At the PBEsol+D3(BJ) level, MgHg3Te4 (R3m) (remark: doubtful: it includes the strain energy of another functional's geometry) shows a ΔE_f of -0.19 eV/atom.
At the HSE06 level, Co6Ga5Al (Cmmm) (remark: doubtful: it includes the strain energy of another functional's geometry) shows a ΔE_f of -0.13 eV/atom.
At the MACE-MPA-0 (machine-learned potential) level, Fe2Co5Ni3 (P3m1) shows a ΔE_f of 0.03 eV/atom.
At the rev-vdW-DF2 level, a two-dimensional (2D) nanosheet of monoclinic AsSb3Se6 (P21/m, No. 11) (number of layers: 1) (remark: doubtful: it includes the strain energy of another functional's geometry) shows a ΔE_f of -0.08 eV/atom.
According to GGA-PBEsol, cubic CuMgNiSc (F-43m, No. 216) has a ΔE_f of -0.25 eV/atom.
According to PET-OMAD-S (machine-learned potential), tetragonal Ge4Hf3Sb4Sc (I4mm, No. 107) has a ΔE_f of -0.57 eV/atom.
According to r²SCAN, cubic GaLiPtZr (F-43m, No. 216) has a ΔE_f of -0.93 eV/atom.
According to r²SCAN, hexagonal AgLa5Pb3 (P63/mcm, No. 193) has a ΔE_f of -0.69 eV/atom.
At the rVV10 level, a two-dimensional (2D) nanosheet of monoclinic PtSe6V2 (C2/m, No. 12) (number of layers: 1) shows a ΔE_f of -0.40 eV/atom.
At the HSE06 level, orthorhombic NbTa2W3 (Cmmm, No. 65) (remark: doubtful: it includes the strain energy of another functional's geometry) shows a ΔE_f of -0.07 eV/atom.
According to TM, orthorhombic GaGe2Pd8 (Immm, No. 71) (remark: doubtful: it includes the strain energy of another functional's geometry) has a ΔE_f of -0.51 eV/atom.
According to MACE-MPA-0 (machine-learned potential), orthorhombic ZnP2 (zinc diphosphide) (Pna21, No. 33) has a ΔE_f of -0.26 eV/atom. In experiments on ZnP2 (tetragonal, P41212), the formation enthalpy is -101.7 kJ/mol, or -0.3513 eV/atom (298 K).
At the vdW-DF-cx level, Sr2LuNbO6 (P21/c) (remark: doubtful: it includes the strain energy of another functional's geometry) shows a ΔE_f of -3.42 eV/atom.
According to rVV10, hexagonal Rh3Ta (P63/mmc, No. 194) has a ΔE_f of -0.57 eV/atom.
At the r²SCAN level, hexagonal Cu2Ga2YZr (P-6m2, No. 187) shows a ΔE_f of -0.55 eV/atom.
According to r²SCAN, tetragonal Ge2MnPdSr (I-4m2, No. 119) (remark: doubtful: it includes the strain energy of another functional's geometry) has a ΔE_f of -0.62 eV/atom.